Computed values

- ScHfBi (I4/mmm, No. 139): MS2 N(E) within ~0.2 eV of EF 0.919 states/eV per atom
- La6CoSn2 (P-62m), -1.5% biaxial strain in the (0001) plane: GGA-PBEsol N(E) within ~0.2 eV of EF 1.288 states/eV per atom, elastic strain energy 3.203 meV atom⁻¹, mean in-plane normal stress in the tension-positive convention -1.238 GPa
- D022 NbAl3, +2% biaxial strain in (110), no Poisson relaxation: LDA N(E) within ~0.2 eV of EF 0.168 states/eV per atom, average Fermi velocity 2.883 10⁵ m/s, elastic strain energy 13.04 meV atom⁻¹, mean in-plane normal stress in the tension-positive convention 6.600 GPa
- NiCo2Sn2 (Pmma): LDA N(E) within ~0.2 eV of EF 0.863 states/eV per atom, maximum site-projected spin moment 0.000 Bohr magnetons
- NbWGe2Si2 (C2/m, No. 12), (001) in-plane biaxial strain of -1.6%: r²SCAN N(E) within ~0.2 eV of EF 0.253 states/eV per atom, elastic strain energy 10.01 meV atom⁻¹, mean in-plane normal stress in the tension-positive convention -6.706 GPa
- Yb2PdPtSb2 (P-4m2, No. 115): LDA (remark: doubtful: the average over energy may be far from the value at the Fermi level itself, and can even change the other way) N(E) within ~0.2 eV of EF 4.832 states/eV per atom
- TiPt2S2Se4 (P3m1, No. 156): rev-vdW-DF2 N(E) within ~0.2 eV of EF 0.303 states/eV per atom
- Ni2Fe (P2/m, No. 10), strained +3.6% in shear between [010] and [001]: optPBE-vdW N(E) within ~0.2 eV of EF 0.914 states/eV per atom, electron spin polarization in an energy window around EF -62.42 %, maximum site-projected spin moment 2.571 Bohr magnetons
- Fe3Zn (I4/mmm, No. 139): PBEsol+SOC N(E) within ~0.2 eV of EF 0.715 states/eV per atom, maximum site-projected spin moment 2.366 Bohr magnetons, largest single-atom μ_orb (magnitude) 0.070 Bohr magnetons, relative energy vs. the Fm-3m polymorph -15.93 meV atom⁻¹
- Cu2RhF6 (R-3, No. 148): GGA-PBEsol N(E) within ~0.2 eV of EF 0.826 states/eV per atom, electron spin polarization in an energy window around EF -99.98 %, maximum site-projected spin moment 0.398 Bohr magnetons
- V7Ir (I4/mmm, No. 139): LDA (VWN) N(E) within ~0.2 eV of EF 0.879 states/eV per atom
- Rh2Pt7 (P-31m, No. 162): MS-PBEl N(E) within ~0.2 eV of EF 1.763 states/eV per atom